Simulation summary

At the DFT-r2SCAN level, Li₂ZnSiTe₄ (space group #82) shows an elastic stiffness constant C13 of 26.42 GPa, an elastic stiffness constant C33 of 41.36 GPa, an elastic stiffness constant C44 of 21.39 GPa, a ν_H of 0.299, a longitudinal wave speed c_L in a polycrystal of 3.351 km s⁻¹ and an isotropic aggregate V_S of 1.794 km s⁻¹.